Computed values

[r²SCAN] Mn-for-Ti substitution at the (113) twin interface in TiSi₂ with the C54 structure, one solute per 0.72 nm² of boundary, lattice parameters ordered a < b < c (remark: not checked against measurements): segregation energy from a substitutional site in bulk TiSi2 (negative if bound) (most stable site) = -0.98 eV